First-principles data

Within DFT (PBEsol), the (100) surface of TeSe5 (space group C2) (21.1 Å film) is found to have an EA of 5.04 eV. Within DFT (PBEsol), tetragonal CaMgSi2P4 (100) (space group I-4, No. 82) (film 15.8 angstroms in thickness) is found to have an EA of 4.55 eV. Within mBEEF, the (100) surface of CoPTe (space group Pca21) (11.6 Å film) is found to have an EA of 4.77 eV. The (100) face of tetragonal BaMg2As2 (barium magnesium arsenide) (space group I4/mmm, No. 139) (film 17.2 angstroms in thickness) was studied in DFT-LDA, where its EA equals 3.60 eV. orthorhombic In3Al2N2P3 (100) (space group Imm2, No. 44) (film 7.5 angstroms in thickness) was studied in DFT (PBEsol), where its EA equals 4.44 eV. Within r2SCAN+rVV10, the (010) surface of Sr2ZrO4 (space group Pbam) (10.2 Å film) is found to have an EA of 1.15 eV. Within HISS, tetragonal FrLiZnPo2 (100) (space group I-4m2, No. 119) (film 9.1 angstroms in thickness) is found to have an EA of 3.02 eV. A two-dimensional (2D) nanosheet of monoclinic ordered In0.5Al0.5Cl3 (space group C2, No. 5) (layer count 3) was studied in HISS, where its EA equals 3.45 eV. The (001) face of monoclinic YAgS2 (yttrium silver sulfide) (space group C2/m, No. 12) (film 12.2 angstroms in thickness) was studied in r2SCAN meta-GGA, where its EA equals 4.29 eV. Within r2SCAN meta-GGA, the (010) face of monoclinic SnTaNbO6 (tin tantalum niobium oxide) (space group Cm, No. 8) (film 7.7 angstroms in thickness) is found to have an EA of 3.47 eV. Within r2SCAN meta-GGA, Ruddlesden–Popper NaLaTiO4 (100) (film 5.6 angstroms in thickness) is found to have an EA of 1.95 eV. Within r2SCAN+SOC, the (001) face of monoclinic TiSnS4 (titanium tin sulfide) (space group P2_1/c, No. 14) (film 9.1 angstroms in thickness) is found to have an EA of 5.12 eV. Within r2SCAN meta-GGA, the (10-11) face of rhombohedral Li2SrAg2P2 (lithium strontium silver phosphide) (space group R-3m, No. 166) (film 3.7 angstroms in thickness) is found to have an EA of 2.87 eV. The (11-20) face of trigonal SrGa2Si2 (strontium gallium silicide) (space group P-3m1, No. 164) (film 8.4 angstroms in thickness) was studied in MS-PBEl, where its EA equals 3.04 eV. Within HSE06 hybrid DFT, a thin (100)-oriented layer of Cd2HgTe3 (cadmium mercury telluride) (approximately 14 Å in thickness, {11-20}-oriented with respect to the parent hexagonal axes) is found to have an EA of 3.81 eV. The (010) surface of SrCF (space group C2/m) (10.2 Å film) was studied in HSEsol, where its EA equals 0.84 eV.